DFT results

r²SCAN+rVV10 gives one CO2 molecule in SiO2 (amorphous) (single-cell bottleneck in a ring containing 7 silicon and 7 oxygen atoms, center-to-nearest-atom distance 2.06 Å in the pristine glass, closest approach 2.55 Å between C and O, evaluated at the transition state) (remark: a learned potential made the glass) an ω_harm of the guest (7th highest mode, fixed host) of 160 cm-1 and an ω_harm of the guest (8th highest mode, fixed host) of 150 cm-1.

r²SCAN+rVV10 predicts that one CO2 molecule in porous carbon-doped oxide (SiCOH) with a methyl-to-silicon ratio of 2:3 (Si27C18O45H54 supercell) (TS geometry at one supercell's bottleneck, centred 2.68 Å from the nearest atom of the empty host, with a closest C–H contact of 2.72 Å) (remark: the glass is a bond-switching model; a lower path may be missing) has an ω_harm of the guest (7th highest mode, fixed host) of 40 cm-1.